DFT results

Calculations on orthorhombic Mo3W4 (space group Fmmm, #69) with EAM (force field) yield a volume of 15.8 Å³ per atom.

Calculations on orthorhombic TaTiSiGe (space group Pmm2, #25) with r2SCAN yield a volume of 15.8 Å³ per atom.